Simulation summary

DFT-HSE06 gives Cd on Si's site in beta-Si3N4 (P63/m) (charge -2) (remark: its small supercell probably lowers the symmetry) an on-site force constant of Cd along the softest direction of 14.8 eV/Å², a middle eigenvalue of the on-site force-constant matrix of Cd of 17.5 eV/Å² and a Cd self-force constant along the stiffest principal axis of 22.2 eV/Å².